When Bi12GeO20 (I23) is measured, the optical gap is 3.0 eV (absorption edge, approximate). Within GW (G0W0 from r²SCAN), sillenite Bi$_{12}$GeO$_{20}$ is found to have a theoretical minimum direct energy gap of 4.17 eV, a spectral weight of the quasiparticle peak at the VBM of 0.76, a quasiparticle residue at the bottom of the conduction band of 0.82, a theoretical band gap in the presence of spin-orbit coupling of 3.49 eV and a theoretical lowest direct energy gap with spin–orbit effects of 3.76 eV. Ba$_{3}$H$_{5}$I in Cmcm was studied in r2SCAN meta-GGA, where its theoretical minimum direct energy gap equals 3.16 eV and its theoretical band gap in the presence of spin-orbit coupling equals 2.99 eV. Ba$_{2}$AgGaS$_{4}$ in P2$_{1}$/c was studied in r²SCAN+rVV10, where its theoretical minimum direct energy gap equals 2.38 eV. Ca2ScGaS5 in Cmc21 was studied in HSE06 hybrid DFT, where its theoretical minimum direct energy gap equals 2.92 eV and its theoretical band gap in the presence of spin-orbit coupling equals 2.76 eV. ordered NaI$_{0.5}$Cl$_{0.5}$ in R$\bar{3}$m was studied in HSE06 hybrid DFT, where its theoretical minimum direct energy gap equals 4.26 eV, its theoretical band gap in the presence of spin-orbit coupling equals 3.89 eV and its theoretical lowest direct energy gap with spin–orbit effects equals 3.89 eV. MgVN$_{2}$ in P2/c was studied in HSE06 hybrid DFT, where its theoretical minimum direct energy gap equals 1.63 eV. Within HSE06 hybrid DFT, Cd$_{3}$GeCl$_{8}$ in R$\bar{3}$m is found to have a theoretical minimum direct energy gap of 4.62 eV and a theoretical band gap in the presence of spin-orbit coupling of 3.81 eV. CeAgTeS in R-3m was studied in HSE06 hybrid DFT, where its theoretical minimum direct energy gap equals 2.64 eV. Within HSE06 hybrid DFT, Mg$_{2}$Ti$_{4}$O$_{9}$ in P$\bar{3}$c1 is found to have a theoretical minimum direct energy gap of 0.91 eV. Within HSE06 hybrid DFT, C12H18O2 in P-1 is found to have a theoretical minimum direct energy gap of 4.80 eV and a theoretical band gap in the presence of spin-orbit coupling of 4.77 eV. Tl$_{2}$MnZr$_{2}$Se$_{6}$ in C2/m was studied in HSE06 hybrid DFT, where its theoretical minimum direct energy gap equals 1.36 eV and its theoretical band gap in the presence of spin-orbit coupling equals 1.21 eV. Ti$_{3}$VO$_{8}$ in C222 was studied in HSE06 hybrid DFT, where its theoretical minimum direct energy gap equals 2.84 eV. Rb$_{3}$Ba$_{2}$RuO$_{6}$ in C2/m was studied in HSE06 hybrid DFT, where its theoretical minimum direct energy gap equals 2.92 eV. Within r²SCAN+rVV10, YBr$_{2}$Cl in C2/m is found to have a theoretical minimum direct energy gap of 4.27 eV. SrFe(PO4)F2 in P21/c was studied in HSE06 hybrid DFT, where its theoretical minimum direct energy gap equals 3.62 eV. Within HSE06 hybrid DFT, KAuPSe$_{2}$S in C2/m is found to have a theoretical minimum direct energy gap of 2.00 eV, a theoretical band gap in the presence of spin-orbit coupling of 1.83 eV and a theoretical lowest direct energy gap with spin–orbit effects of 1.97 eV. Within r²SCAN+rVV10, C$_{8}$H$_{5}$NO$_{8}$U in C2/c is found to have a theoretical minimum direct energy gap of 2.54 eV and a theoretical band gap in the presence of spin-orbit coupling of 2.26 eV. Within HSE06 hybrid DFT, ordered Hg$_{0.5}$Zn$_{0.5}$Te in Pmn2$_{1}$ is found to have a theoretical minimum direct energy gap of 0.94 eV, a theoretical band gap in the presence of spin-orbit coupling of 0.68 eV and a theoretical lowest direct energy gap with spin–orbit effects of 0.68 eV. Within HSE06 hybrid DFT, CuBrCl in Cmc2$_{1}$ is found to have a theoretical minimum direct energy gap of 2.43 eV. Within HSE06 hybrid DFT, Na$_{3}$Ni$_{2}$PdO$_{6}$ in C2/m is found to have a theoretical minimum direct energy gap of 0.44 eV. Within HSE06 hybrid DFT, Li$_{3}$DyEr$_{2}$S$_{6}$ in C2/m (remark: 4f levels left out) is found to have a theoretical minimum direct energy gap of 3.42 eV. KUSiO5(OH) in P21 was studied in HSE06 hybrid DFT, where its theoretical minimum direct energy gap equals 4.21 eV, its theoretical band gap in the presence of spin-orbit coupling equals 3.94 eV and its theoretical lowest direct energy gap with spin–orbit effects equals 3.94 eV. Within HSE06 hybrid DFT, K$_{2}$YbMoO$_{4}$(PO$_{4}$) in Ibca is found to have a theoretical minimum direct energy gap of 4.78 eV. Cs$_{4}$ZnBi$_{2}$ in C222$_{1}$ was studied in HSE06 hybrid DFT, where its theoretical minimum direct energy gap equals 1.33 eV, its theoretical band gap in the presence of spin-orbit coupling equals 0.66 eV and its theoretical lowest direct energy gap with spin–orbit effects equals 0.89 eV. RbSrPSe$_{4}$ in P2$_{1}$/m was studied in HSE06 hybrid DFT, where its theoretical minimum direct energy gap equals 2.52 eV and its theoretical band gap in the presence of spin-orbit coupling equals 2.51 eV. UNb$_{2}$O$_{7}$ in Cmcm was studied in HSE06 hybrid DFT, where its theoretical minimum direct energy gap equals 1.68 eV. CuMgMn3O8 in C2/m was studied in HSE06 hybrid DFT, where its theoretical minimum direct energy gap equals 2.35 eV. Within HSE06 hybrid DFT, RbAgOsCl$_{6}$ in P1 is found to have a theoretical minimum direct energy gap of 1.45 eV. SrVO(PO$_{4}$) in C2/c was studied in r²SCAN+U, where its theoretical minimum direct energy gap equals 0.78 eV. Within HSE06 hybrid DFT, Bi$_{4}$SiSe$_{7}$ in P$\bar{3}$m1 is found to have a theoretical minimum direct energy gap of 0.80 eV, a theoretical band gap in the presence of spin-orbit coupling of 0.22 eV and a theoretical lowest direct energy gap with spin–orbit effects of 0.22 eV. MnAgRb2Br5 in No. 36 was studied in r²SCAN+U+rVV10, where its theoretical minimum direct energy gap equals 3.28 eV. Within r²SCAN+rVV10, C$_{3}$H$_{8}$BrNPd in P2$_{1}$/c is found to have a theoretical minimum direct energy gap of 3.22 eV.